First-principles data

Task: estimate the HSE06@PBE result for a two-dimensional structure of PbSnS2 (in-plane εxx = εyy = +0.75%) (remark: doubtful).
Answer: electron affinity 3.2 eV

Q: What does BLYP give for a sheet of BiTeI (-1% biaxial strain in its plane) (remark: doubtful)?
A: The electron affinity is 4.3 eV.

Task: estimate the DFT (r2SCAN) result for a two-dimensional structure of GeSSe (remark: doubtful).
Answer: electron affinity 5.9 eV

Task: estimate the SCAN result for a two-dimensional structure of BiTeCl (-1.6% uniaxial strain along the shortest lattice vector) (remark: doubtful).
Answer: electron affinity 4.0 eV

Task: estimate the DFT (PBE) result for a two-dimensional structure of GaSe.
Answer: electron affinity 4.0 eV

Q: What does r2SCAN+D3(BJ) give for a two-dimensional structure of GeP?
A: The electron affinity is 3.9 eV.

Task: estimate the DFT (PBEsol) result for a two-dimensional structure of HgGeBr5Cl (remark: doubtful).
Answer: electron affinity 5.3 eV

Q: What does DFT (r2SCAN) give for a two-dimensional structure of ordered Ge0.5Sn0.5Se2?
A: The electron affinity is 5.5 eV.

Q: What does DFT (LDA) give for a two-dimensional structure of CdGeBr6?
A: The electron affinity is 5.4 eV.

Q: What does HSE06@PBE give for a two-dimensional structure of GeS2 (+3% in-plane uniaxial strain perpendicular to the shortest lattice vector, other dimensions fixed)?
A: The electron affinity is 4.1 eV.

Q: What does rVV10 give for a two-dimensional structure of Hf2ZrTiS8?
A: The electron affinity is 5.7 eV.

Q: What does HSE06@PBE give for a two-dimensional structure of ordered HfS0.5Se1.5?
A: The electron affinity is 4.7 eV.